Simulation summary

Crystal & Space group & Functional & Wire-grid polarizer extinction ratio at 193 nm [dB] & Transmittance of the wire-grid polariser at a wavelength of 193 nm [%] \\
\hline
wurtzite-derived orthorhombic zinc tin nitride & Pna2$_{1}$ & Meep, on r2SCAN+rVV10 with the gap of HSE06 & 35.6 & 27 \\
tetragonal Mn$_{2}$GeO$_{6}$ & P4$_{2}$/mnm & Meep, on r2SCAN+U with the gap of HSE06 & 28.2 & 28 \\